DFT results

Within AM05, CoNi3Mn4 [Im-3m] (remark: doubtful: it includes the strain energy of another functional's geometry) is found to have an enthalpy of mixing ΔH_mix from the Pm-3m end members NiMn and CoMn of -1.549 meV atom⁻¹.

Co3NiMn4 [Im-3m] was studied in rMS-RPBEl (remark: doubtful: it includes the strain energy of another functional's geometry), where its enthalpy of mixing ΔH_mix from the Pm-3m end members NiMn and CoMn equals -3.081 meV atom⁻¹.

CoNiMn2 [P4/mmm] was studied in RPA@PBEsol (remark: doubtful: it includes the strain energy of another functional's geometry), where its enthalpy of mixing ΔH_mix from the Pm-3m end members NiMn and CoMn equals -28.15 meV atom⁻¹.